Simulation summary

alpha-aluminium oxide in R-3c, Al-site Cu, charge -1, spin 1/2, about C1 symmetry, nucleus: Al with 6 O at 1.84 to 1.98 Å, 3.54 Å from the atom with the most spin by HSE06 (remark: the isotropic part lacks core polarization) -> principal ²⁷Al hyperfine coupling of smallest magnitude 1.72 MHz, principal ²⁷Al hyperfine coupling of second-largest magnitude 2.07 MHz, principal ²⁷Al hyperfine coupling of largest magnitude 4.13 MHz